First-principles data

1. Ga2Cu3Dy [P6/mmm]: r²SCAN ΔHf -0.33 eV/atom
2. Pt2Nb [Immm], [010] axis strained by +3%, remaining dimensions unchanged: WC N(E) within ~0.2 eV of EF 0.560 states/eV per atom, average electron speed at the Fermi level 6.110 10⁵ m/s
3. AlZn2CuTe4 [I-42m]: MACE-MPA-0 (machine-learned potential) V/N 29.1 Å3/atom
4. TlSe-type GaInTe2 [I4/mcm], external pressure of 1 GPa: LDA (remark: without LO-TO splitting) highest optical phonon frequency at Γ 226 cm-1
5. AlZnPS [R3m]: PET-OMat-S (machine-learned potential) softest optical mode frequency at q = 0 (negative if unstable) 88.32 cm-1
6. CsAgLi2Sn2S4 [Cm]: r²SCAN (remark: doubtful) mh* (harmonic average over directions) 1.570 m_e
7. InTi [Pmma]: SevenNet-0 (machine-learned potential) V/N 19.5 Å3/atom
8. Cs2SeI4 [I4/mmm]: GGA-PBEsol calculated Eg^dir 1.575 eV